Simulation summary

| Compound | Case | Method | Remark | Biaxial strain of the α-In2Se3-type In2S3 layer [%] | Absolute electrostatic potential step across an isolated α-In₂Se₃-type In₂S₃ layer on this lattice [V] | Biaxial strain of the GaSe-type InS layer [%] |
|---|---|---|---|---|---|---|
| van der Waals bilayer of monolayer GaSe-type InS on polar monolayer α-In₂Se₃-type In₂S₃ | 1×1 on 1×1 cells, the polar layer strained to fit | r2SCAN+rVV10 | not checked against measurements | -0.31 | 1.648 | 0.00 |